Calculated properties

| Compound | Symmetry | Case | Functional | Remark | Result |
|---|---|---|---|---|---|
| amorphous InGaZnO₄ with a low mass density of 5.24 g cm⁻³ | - | O atom (bonded to 2 In and 1 Ga; 3.34 Å from the defect) at an O vacancy holding one H (charge +1; as H on metal; the missing O was bonded to 1 In and 2 Zn; nearest metals In at 1.9 Å, Zn at 2.2 Å, Zn at 2.3 Å, Zn at 3.3 Å and In at 4.1 Å) | DFT-r2SCAN | such values missed their lab check; a learned potential made the glass; includes a lasting rearrangement of the glass | C_Q(¹⁷O) 3.56 MHz; quadrupolar asymmetry 0.18 |
| the reaction Ru(acac)2(CO)2* + O* → Ru(acac)(CO)2* + CH3C(O)2CHC(CH3)O* on Ru(0001) | - | acac: acetylacetonate | rev-vdW-DF2 | this method missed its lab check; only an estimate, as no saddle converged | Ea relative to separately adsorbed reactants 0.97 eV |
| quartz (SiO₂) | P3₂21, trigonal | pair made of a phosphorus-on-silicon substitution and the oxygen vacancy, charge state +1, C1 symmetry | DFT-r2SCAN | - | mean P–O distance (defect P to 3 O neighbours) 1.555 Å; net integrated spin magnetization 0 μB |
| CHCHO(ads) → CCHO(ads) + H(ads) on the Mo(321) surface | - | - | harmonic transition-state theory on rev-vdW-DF2 | this method missed its lab check on barriers | log₁₀ of the forward rate constant kf (s⁻¹) at 200 °C 10.4; log₁₀ of the forward rate constant kf (s⁻¹) at 300 °C 10.9; log₁₀ of the forward rate constant kf (s⁻¹) at 400 °C 11.2; log10 kb (s⁻¹ per site, unit coverages) at 300 °C 4.1 |
| amorphous oxide of In and Ga in the atomic ratio 1:1 | - | O atom (neighbours Ga at 1.87 Å (which has 4 O), Ga at 1.88 Å (4 O), Ga at 1.91 Å (3 O); 3.16 Å from the defect) at an O vacancy (charge 0; the missing O was bonded to 2 In and 1 Ga; nearest metals Ga at 1.5 Å, In at 1.7 Å, In at 2.7 Å, Ga at 3.1 Å and Ga at 3.2 Å) | r²SCAN ΔSCF | not checked against measurements; a learned potential made the glass | O 1s core-level shift (CLS) from the mean O binding energy in the pristine film 0.61 eV |
| single Cu adatom on Si(100)-(2×1), with one OH and one H on each dimer, and every OH on the same side of the row | - | before reaction with the surface | rev-vdW-DF2 | the same calculation in r2SCAN+rVV10 missed its lab check; an atom lies within the surface | energy required to remove the adatom from the surface to vacuum as a free atom 1.83 eV |
| isolated neutral H–Co diatomic system | - | lowest-lying state found, rV(r)/(Z_1Z_2) in atomic units | scalar-relativistic r²SCAN | not checked against measurements; r2SCAN's free Co atom has a configuration that isn't the lowest in CCSD(T) | screening function at an interatomic distance of 0.35 Å 0.155; screening function at an interatomic distance of 0.4 Å 0.121; screening function at an interatomic distance of 0.45 Å 0.0957; screening function at an interatomic distance of 0.5 Å 0.0762; screening function at an interatomic distance of 0.6 Å 0.0490; screening function at an interatomic distance of 0.7 Å 0.0315 |
| HfO₂, polar orthorhombic phase (Pca21) | - | coherent (nucleation-free) switching via the tetragonal phase, (101) film, -3% biaxial strain | r²SCAN+rVV10 | the tetragonal structure is no minimum here, so the path may pass by others | saddle-point volume per cation site 32.26 Å^3; calculated band gap Eg (at the transition state) 5.20 eV |
| NF3 adsorbed on amorphous Si3N4 with 4.3 NH2 and 4.3 NH per nm² | - | coverage 0.86 per nm², intact | r²SCAN+rVV10 | one small patch, and a learned potential made the glass; the surface is metastable, as it has a lower form; at best metastable, as a reacted form is lower in r2SCAN+rVV10 | deformation energy of the surface 0.01 eV; deformation energy of the adsorbate 0.00 eV; interaction energy between the distorted adsorbate and distorted surface -0.31 eV; change in nonlocal dispersion energy on adsorption -0.20 eV; ΔE_ZPE on adsorption 0.01 eV; maximum adsorbate vibrational wavenumber (harmonic approximation) 1017 cm-1 |
| SiCl adlayer on the Ni(111) surface | - | simulation cell of 0.85 nm² in the surface plane | rev-vdW-DF2 | - | eΦ at an adsorbate coverage of 9.4 per nm² 4.79 eV; mean Bader partial charge summed over each adsorbate, at 9.4 adsorbates per square nanometer 0.50 e; eΦ at an adsorbate coverage of 10.6 per nm² 4.85 eV; mean Bader partial charge summed over each adsorbate, at 10.6 adsorbates per square nanometer 0.46 e |
| GaPtLi₂ | F4̄3m, cubic | r2SCAN-relaxed structure | DFT-r2SCAN | - | vF (Fermi-surface average) 10.0 ×10⁵ m/s |